tetragonal Ag2HgI4 (P-42m, #111) by HSE06 -> high-frequency dielectric constant 4.82, index of refraction 2.20, optical birefringence 0.022, optical reflectivity at photon energies below Eg 0.140, clamped-ion polarisability 34.3 Å³ per formula unit
monoclinic C4H12N2NiO6S2 (P2_1/c, #14) by r2SCAN+rVV10 -> specific isochoric heat capacity cv at T = 298 K 0.889 J g⁻¹ K⁻¹
cubic ErP (Fm-3m, #225), p-type conduction by HSE06 -> thermopower at 900 K for a doping level of 1e+18 cm⁻³ -14 μV/K, thermopower at 900 K for a doping level of 1e+19 cm⁻³ -13 μV/K, thermopower at 900 K for a doping level of 1e+20 cm⁻³ -8 μV/K, thermopower at 900 K for a doping level of 1e+21 cm⁻³ 36 μV/K
SrSO3 (P21/m) by r²SCAN -> rms displacement of Sr along the a axis at 298 K 0.086 angstrom, square root of the b-axis mean-square displacement of Sr at 298 K 0.093 angstrom, √⟨u_c²⟩ of Sr at 298 K 0.094 angstrom, rms displacement of S along the a axis at 298 K 0.078 angstrom, square root of the b-axis mean-square displacement of S at 298 K 0.089 angstrom, √⟨u_c²⟩ of S at 298 K 0.083 angstrom